compound  space group  system  theory  remark  result  measured
CuSnBi  No. 216  -  optB88-vdW  -  cell volume per atom 25.1 A^3/atom  -
HfPb2  P4/nmm  on the lattice of HfSb2  OFR2  -  density of states within about 0.2 eV of the Fermi energy 0.623 states/eV per atom  -
ZrGeO4 (zirconium orthogermanate)  No. 65  -  DFT (PBEsol)  -  lowest Γ-point phonon frequency excluding acoustic modes (imaginary reported as negative) 122.9 1/cm; one-third of the trace of the high-frequency dielectric tensor 4.936; polarization-averaged long-wavelength refractive index 2.222  -
Ag4CaP2  No. 166  -  r2SCAN+D3(BJ)  -  cell volume per atom 18.3 A^3/atom  -
ordered Sc0.5In0.25Al0.25N  No. 160  -  PET-OMat-S (machine-learned potential)  -  single-crystal elastic constant C44 102.2 GPa; ν_VRH 0.250; longitudinal sound velocity vl (polycrystalline) 8.038 km/s; polycrystalline transverse sound velocity 4.641 km/s; θD from the mean sound velocity 687.1 K  -
Y2ScInN4  P4/mmm  -  DFT-LDA  -  isotropic shear modulus μ (Hill approximation) 131.5 GPa; VRH Young's modulus 321.3 GPa; single-crystal elastic constant C11 373.3 GPa; single-crystal elastic constant C12 103.5 GPa; single-crystal elastic constant C13 100.5 GPa; single-crystal elastic constant C33 374.1 GPa  -
NaInS2  No. 166  -  HSE06 hybrid DFT  doubtful: it includes the strain energy of another functional's geometry  ΔHf -0.98 eV atom⁻¹  -
IrRhPt10  I4/mmm  -1.5% biaxial strain in the (001) plane  PET-OMAD-S (machine-learned potential)  -  cell volume per atom 14.6 A^3/atom  -
ZrAl2  P6/mmm  -4.5% uniaxial strain along [1-100]  vdW-DF3-opt2  -  lowest Γ-point phonon frequency excluding acoustic modes (imaginary reported as negative) 134.4 1/cm  -
RaSnCl5F  No. 8  -  r2SCAN meta-GGA  -  one-third of the trace of the high-frequency dielectric tensor 2.982; polarization-averaged long-wavelength refractive index 1.727  -
Sr3P2  C2/m  -  BLYP  doubtful: it includes the strain energy of another functional's geometry  ΔHf -1.31 eV atom⁻¹  Sr3P2 (phase not stated): formation enthalpy -152 kcal/mol (298 K)
BaSnWO6  No. 149  -  r2SCAN meta-GGA  -  lowest Γ-point phonon frequency excluding acoustic modes (imaginary reported as negative) 80.42 1/cm; one-third of the trace of the high-frequency dielectric tensor 3.779; polarization-averaged long-wavelength refractive index 1.944; optical birefringence (extraordinary minus ordinary) -0.242  -
WPd3  No. 69  -  vdW-DF3-opt1  -  density of states within about 0.4 eV of the Fermi energy 0.659 states/eV per atom  -
ordered Sr3Al2As2.5P1.5  No. 1  -  MS-B86bl  doubtful: it includes the strain energy of another functional's geometry  ΔHf -1.03 eV atom⁻¹  -
NiCdGa  No. 38  -  HSE12s  -  computed E_gap 0.00 eV  -
RbKBaSrCl6  R3  -  r2SCAN meta-GGA  -  cell volume per atom 36.0 A^3/atom  -